Calculated properties

Q: What does r2SCAN give for a Ga atom (with a share of the trapped electrons; neighbours O at 1.94, 1.94 and 1.96 Å; nearest metal Zn at 2.44 Å; 1.39 Å from the defect) at an O vacancy (charge 0; the missing O was bonded to 1 Ga and 2 Zn; nearest metals Ga at 1.4 Å, Zn at 1.8 Å, Zn at 1.9 Å, Ga at 2.9 Å and Ga at 3.0 Å) in amorphous InGaZnO₄ quenched at 3 K/ps (remark: not checked against measurements; a learned potential made the glass; with the core hole its sign may differ)?
A: The initial-state Ga 1s binding-energy shift (relative to its element's mean in the defect-free film) is -0.02 eV and the initial-state Ga 1s binding-energy shift (relative to the same atom without the defect) is 0.19 eV.